Calculated properties

* tungsten silicide (I4/mmm, tetragonal), freestanding [001]-oriented nanowire, 0.77 nm in diameter,, 27-atom W9Si18 repeat unit, competing non-spin-polarized state: DFT (r2SCAN) (remark: not checked against measurements; not relaxed again in its lowest spin state; another spin state competes; the k-mesh may miscount a channel; the magnetic state may be spurious) ballistic conductance per cross-sectional area (300 K, current along the wire) 1.39 ×10¹⁵ S/m²
* platinum (Fm-3m, cubic), freestanding [110]-oriented nanowire, 0.46 nm in diameter,, 3 atoms per unit cell, competing magnetic state with local moments up to 0.38 μ_B summing to 0.98 μ_B: r2SCAN on rescaled PBEsol geometries (remark: not checked against measurements; functionals differ widely on its moments; its moments gain little, and may vanish with more k-points; another spin state competes) ballistic conductance per cross-sectional area (300 K, current along the wire) 1.88 ×10¹⁵ S/m²
* tantalum(III) nitride (P-6m2, hexagonal), freestanding [2-1-10]-oriented nanowire, 0.92 nm in diameter,, 18 atoms per unit cell, composition Ta9N9, competing magnetic state with local moments up to 0.22 μ_B summing to 0.29 μ_B: RPBE on rescaled r2SCAN geometries (remark: not checked against measurements; functionals differ widely on its moments; another spin state competes) ballistic conductance per cross-sectional area (300 K, current along the wire) 0.471 ×10¹⁵ S/m²